Calculated properties

1. LaYNiCu [F-43m]: r2SCAN ΔHf -0.2 eV atom⁻¹
2. La2MgS3 [P-3m1]: r2SCAN ΔHf -2.1 eV atom⁻¹